Computed values

MgCo2Sc (space group Cmcm) | DFT (PBEsol) | average DOS within approximately ±0.4 eV of the Fermi level: 1.102 states/eV per atom | polycrystalline shear modulus in the Voigt-Reuss-Hill approximation: 60.29 GPa | Hill-averaged Young's modulus: 154.4 GPa | maximum zone-centre vibrational frequency of the computational cell: 338.1 cm^-1 | polycrystalline Poisson's ratio ν (Hill average): 0.281 | vL (polycrystal): 5.932 km/s
Co2CaAs2 (space group P4/nmm) | optPBE-vdW | magnetization M: 0.10 μB/atom
cesium dibromoiodide (CsIBr2) (space group R-3m) | vdW-DF3-opt1 | hole eff. mass (directional harmonic avg.): 1.176 m0 | polycrystalline shear modulus in the Voigt-Reuss-Hill approximation: 7.20 GPa | Hill-averaged Young's modulus: 18.53 GPa | single-crystal elastic constant C11: 26.07 GPa | single-crystal elastic constant C12: 10.16 GPa
Au8Cu (space group I4/mmm), (001) surface, 5.9 Å film | r2SCAN+D3(BJ) (remark: doubtful: it includes the strain energy of another functional's geometry) | surface energy γ: 1.54 J/m2
(100)-oriented AlGaAu2Ca surface (space group P4/nmm), t_film = 6.5 Å | MACE-MPA-0 (machine-learned potential) | surface energy γ: 0.77 J/m2
CdGeTeO6 (space group P312), F substituting for O, 1 in 18 | r2SCAN+D3(BJ)-ATM | ΔE_sub: 0.25 eV
ordered Ga0.6Al0.4As0.5P0.3Sb0.2 (space group C2) | hybrid DFT (HSE06) | average distance from P to its 4 nearest neighbors: 2.404 Å | average distance from As to its 4 nearest neighbors: 2.464 Å
B2PSb (space group R3m), (11-20) surface, 6.9 Å film | sX-LDA | ionization potential (IP): 5.57 eV
Mo5Ag2 (space group I4/mmm), Cu substituting for Ag, 1 in 10 | DFT (PBEsol) | ΔE_sub: -0.26 eV
K2CsI3 (space group I4/mmm) | PET-OMat-S (machine-learned potential) | polycrystalline shear modulus in the Voigt-Reuss-Hill approximation: 4.53 GPa | Hill-averaged Young's modulus: 11.65 GPa | polycrystalline Poisson's ratio ν (Hill average): 0.286 | vL (polycrystal): 2.187 km/s | polycrystalline transverse sound velocity: 1.198 km/s | Debye characteristic temperature from elastic data: 106.6 K
(010)-oriented Ti3Hf2Ge4 surface (space group P21/c), t_film = 10.3 Å | DFT (PBEsol) | vacuum work function: 3.49 eV
chalcopyrite copper aluminium diselenide, Ag_Cu, x_Ag = 25% | hybrid DFT (HSE06) | lattice parameter a: 5.720 Å | cell parameter along the c axis: 11.07 Å | average nearest-neighbor distance at the 4-coordinate dopant site: 2.612 Å | volume change per atom: 3.184 %